- In8Al [No. 139], (100) face, 10.1 Å thick: PBEsol theoretical band gap 0.00 eV